Simulation summary

| crystal | space group | case | method | remark | result |
|---|---|---|---|---|---|
| α-Al₂O₃ | - | defect pair of a chlorine-on-oxygen substitution and a calcium-on-aluminum substitution (Cl_O–Ca_Al), lowest-energy structure taken separately for each charge | HSE06 hybrid DFT | not checked against measurements | minimum principal component of the elastic dipole tensor for q = 0 (positive = expansive) 24.7 eV; intermediate eigenvalue of the elastic dipole tensor in charge state 0 (positive for lattice expansion) 39.5 eV; largest principal value of the elastic dipole tensor in charge state 0 (positive for lattice expansion) 44.1 eV |
| zinc-blende ZnS | - | lanthanum interstitial (Laᵢ), in the lowest-energy configuration along its migration path | DFT (PBEsol) | not checked against measurements | minimum principal component of the elastic dipole tensor, charge state +3, Fermi level at the valence band maximum (positive for expansion) 13.3 eV; median eigenvalue of Pij for q = +3 and EF = Ev (positive = lattice expansion) 25.5 eV; elastic dipole tensor, max. principal value (q = +3, EF at VBM, > 0 for expansion) 25.6 eV |
| monoclinic HfO₂ | - | defect pair of a hydrogen interstitial and a barium-on-hafnium substitution (Hᵢ–Ba_Hf), lowest-energy structure taken separately for each charge | HSE06 hybrid DFT | not checked against measurements | minimum principal component of the elastic dipole tensor, charge state -1, Fermi level at the valence band maximum (positive for expansion) 19.8 eV; median eigenvalue of Pij for q = -1 and EF = Ev (positive = lattice expansion) 31.1 eV; elastic dipole tensor, max. principal value (q = -1, EF at VBM, > 0 for expansion) 35.7 eV |
| zinc-blende CdTe | F-43m | vacancy of Cd next to a vacancy of Cd, in its lowest form at each charge | HSE06 hybrid DFT | not checked against measurements | minimum principal component of the elastic dipole tensor, charge state -2, Fermi level at the valence band maximum (positive for expansion) -11.5 eV; median eigenvalue of Pij for q = -2 and EF = Ev (positive = lattice expansion) -7.7 eV; elastic dipole tensor, max. principal value (q = -2, EF at VBM, > 0 for expansion) -6.5 eV |